Calculated properties

r2SCAN+SOC run on hexagonal P4O10 (space group R3c) finished: VB spin splitting = 4 meV, spin splitting ΔCB = 0.00 meV
DFT-r2SCAN run on orthorhombic Ni₈GeSi₂ (space group Immm) finished: interband contribution to ε2 at 0.5 eV = 75, interband contribution to ε2 at 0.75 eV = 67, interband contribution to ε2 at 1 eV = 52, interband contribution to ε2 at 1.25 eV = 41, interband contribution to ε2 at 1.5 eV = 31, interband contribution to ε2 at 2 eV = 17